{"formula": "BiBrTe on MoTeSe", "xc": "HSE06 with a spin-orbit shift", "calculated lower sheet's gap [eV]": 1.592, "calculated upper sheet's gap [eV]": 1.226}
{"formula": "R-3m BaSiF6(11-20) on Fm-3m PbF2(111)", "xc": "r²SCAN+rVV10 with HSE06 band edges", "remark": "this method missed its lab check", "conduction offset (film less substrate) [eV]": 2.37}
{"formula": "cubic Al4Cu3O12Pa", "sg": "#204", "xc": "hybrid DFT (HSE06)", "calculated band gap [eV]": 0.83}
{"formula": "Al0.4375In0.5625P/AlAs heterojunction, strained to Al0.4375In0.5625P (001)", "xc": "HSE06 + spin-orbit coupling", "electron barrier from the first layer into the second [eV]": -0.149}
{"formula": "orthorhombic AuBaGe2", "sg": "#63", "xc": "DFT (r2SCAN)", "quadrupole coupling size (Au) [MHz]": 110, "highest NQR line (Au) [MHz]": 55.1}
{"formula": "tetragonal Cr2GaV", "sg": "#131", "xc": "DFT (r2SCAN)", "resistivity times mean free path along worst axis [×10⁻¹⁶ Ω m²]": 26.5}
{"formula": "Ti2Mn3Al", "sg": "P63/mmc", "xc": "r²SCAN + spin-orbit coupling", "orbital moments (spins along [110], Mn) [μB]": 0.008, "orbital moments (spins along c, Mn) [μB]": 0.008}
{"formula": "tetragonal Co9Si4Y", "sg": "#140", "xc": "r²SCAN + spin-orbit coupling", "orbital moments (spins along a, Y) [μB]": -0.006}
{"formula": "tetragonal Al4Mn2Sc", "sg": "#139", "xc": "r²SCAN + spin-orbit coupling", "magnetic anisotropy constant [MJ/m³]": 0.054, "magnetic anisotropy energy [meV per magnetic atom]": 0.018}
{"formula": "tetragonal BF5Pd", "sg": "#85", "case": "evaluated at temperature T = 300 K", "xc": "DFT (r2SCAN)", "median free path (heat carriers) [nm]": 9.6, "median lifetime (heat carriers) [ps]": 3.6}
{"formula": "tetragonal Ni9TiZn2", "sg": "#123", "xc": "r²SCAN + spin-orbit coupling", "magnetic anisotropy constant [MJ/m³]": 0.065, "magnetic anisotropy energy [meV per magnetic atom]": 0.0068, "magnetic anisotropy field [T]": 0.64, "magnetic hardness parameter": 1.12, "bound on the energy product [kJ/m³]": 13}
{"formula": "Ca2Ga2Se2S3", "sg": "P-3m1", "xc": "HSE06 + spin-orbit coupling", "undoped Seebeck coefficient (900 K) [μV/K]": -806}
{"formula": "TeSe5", "sg": "C2", "xc": "r²SCAN + spin-orbit coupling", "remark": "The undoped crystal's own electrons and holes change the coefficient by 10 μV/K or more up to 10¹⁸ per cm³ at 900 K, and the second set's often at heavier doping and lower temperature too. Those values hang on the gap, and on giving electrons and holes the same relaxation time. r2SCAN usually makes a gap too narrow. HSE06 gives these bands a gap of 1.30 eV", "undoped Seebeck coefficient (600 K) [μV/K]": -118, "undoped Seebeck coefficient (900 K) [μV/K]": 20}
{"formula": "SrNiO3", "sg": "Pm-3m", "xc": "r²SCAN+U", "widest phonon gap [cm-1]": 87}
{"formula": "orthorhombic AuPuRbTe3", "sg": "#63", "xc": "r²SCAN+rVV10", "field gradient Vzz (Au) [×10²¹ V/m²]": -5.16, "field gradient's asymmetry (Au)": 0.26}
{"formula": "tetragonal GeMnNb", "sg": "#129", "xc": "r²SCAN + spin-orbit coupling", "orbital moments (spins along c, Nb) [μB]": -0.003, "orbital moments (spins along c, Mn) [μB]": 0.017, "orbital moments (spins along a, Nb) [μB]": -0.011, "orbital moments (spins along a, Mn) [μB]": 0.029}
{"formula": "trigonal C2Cr3Ge2Ti", "sg": "#156", "xc": "r²SCAN + spin-orbit coupling", "magnetic anisotropy constant [MJ/m³]": -0.11, "magnetic anisotropy energy [meV per magnetic atom]": -0.022}
{"formula": "ytterbium gallium garnet (Ga5O12Yb3)", "case": "evaluated at temperature T = 600 K", "xc": "DFT (r2SCAN)", "median free path (heat carriers) [nm]": 86, "median speed (heat carriers) [km/s]": 3.2, "median lifetime (heat carriers) [ps]": 17}
{"formula": "trigonal Ac3AlNi2O9", "sg": "#164", "xc": "DFT (r2SCAN)", "spin wave stiffness [meV Å²]": 551, "exchange stiffness [pJ/m]": 2.5}
{"formula": "amorphous CoHfB alloy (atomic ratio Co:Hf:B = 75:7:18)", "xc": "DFT (r2SCAN)", "remark": "a learned potential made the glass; the density missed its lab check", "mean coordination by solid-angle shells": 12.180, "mean bond length by solid-angle shells [Å]": 2.459}
{"formula": "monoclinic Ba8N2S", "sg": "#12", "xc": "r²SCAN+rVV10", "plasma frequency [eV]": 0.28, "rms Fermi velocity [×10⁵ m/s]": 1.21, "resistivity times mean free path [×10⁻¹⁶ Ω m²]": 790, "lowest plasma frequency [eV]": 0.25, "highest plasma frequency [eV]": 0.30, "resistivity times mean free path along best axis [×10⁻¹⁶ Ω m²]": 694}
{"formula": "Ba3V2S7", "sg": "P63", "xc": "r²SCAN+rVV10 shifted to the HSE06 gap", "direct absorption at 589 nm [per μm]": 7.9}
{"formula": "monoclinic O11SrV6", "sg": "#11", "xc": "r²SCAN+U", "net magnetic moment [μB/atom]": 0.33}
{"formula": "rhombohedral Ag2O11Ta4", "sg": "#167", "case": "n-type carriers", "xc": "HSE06 + spin-orbit coupling", "highest power factor over relaxation time (600 K) [×10¹⁰ W/(m K² s)]": 27}
{"formula": "trigonal Ir2O6Y", "sg": "#162", "case": "193Ir Mössbauer parameters", "xc": "DFT (r2SCAN)", "quadrupole splitting (Ir) [mm/s]": 0.85, "field gradient Vzz (Ir) [×10²¹ V/m²]": 5.53, "field gradient's asymmetry (Ir)": 0.00}
{"formula": "orthorhombic Al4BaO7", "sg": "#31", "case": "native barium interstitial, at the allowed chemical potentials that minimize its formation energy", "xc": "r²SCAN with HSE06 band edges", "remark": "further charges may be stable", "formation energy with Fermi level at valence band top (charge +2) [eV]": -5.04, "formation energy with Fermi level at valence band top (charge +1) [eV]": 0.20}
{"formula": "tetragonal AlMnW", "sg": "#107", "xc": "DFT (r2SCAN)", "calculated band gap [eV]": 0.00}
{"formula": "tetragonal Ag2BeSe4Sn", "sg": "#82", "case": "fluorine-for-selenium substitution", "xc": "hybrid DFT (HSE06)", "transition level above valence band (+1/0) [eV]": 0.60, "transition level below conduction band (+1/0) [eV]": 0.83, "transition level above valence band (0/-1) [eV]": 0.70, "transition level below conduction band (0/-1) [eV]": 0.73}
{"formula": "tetragonal Ba5Sn3", "sg": "#140", "case": "n-type carriers", "xc": "r²SCAN + spin-orbit coupling", "remark": "The undoped crystal's own electrons and holes change the coefficient by 10 μV/K or more up to 10²⁰ per cm³ at 300 K, up to 10²¹ at 600 K and up to 10²¹ at 900 K, and the second set's often at heavier doping and lower temperature too. Those values, of which some even have their sign reversed, hang on the overlap, and on giving electrons and holes the same relaxation time. r2SCAN can close a real gap. HSE06 gives these bands no gap", "highest power factor over relaxation time (900 K) [×10¹⁰ W/(m K² s)]": 3.4}
{"formula": "orthorhombic Bi3InO7", "sg": "#20", "case": "n-type carriers", "xc": "r²SCAN + spin-orbit coupling", "remark": "The undoped crystal's own electrons and holes change the coefficient by 10 μV/K or more up to 10¹⁹ per cm³ at 300 K, up to 10²⁰ at 600 K and up to 10²¹ at 900 K, and the second set's often at heavier doping and lower temperature too. Those values hang on the gap, and on giving electrons and holes the same relaxation time. r2SCAN usually makes a gap too narrow. HSE06 gives these bands a gap of 0.39 eV", "Seebeck coefficient at 900 K (doping 1e+19 per cm³) [μV/K]": -3}
{"formula": "Ca3TeSe2", "sg": "P-3m1", "xc": "HSE06 + spin-orbit coupling", "undoped Seebeck coefficient with scattering by density of states (900 K) [μV/K]": -79}
{"formula": "monoclinic Au2InMg", "sg": "#10", "case": "197Au Mössbauer parameters", "xc": "DFT (r2SCAN)", "quadrupole splitting (Au) [mm/s]": -0.91, "field gradient Vzz (Au) [×10²¹ V/m²]": -8.55, "field gradient's asymmetry (Au)": 0.02}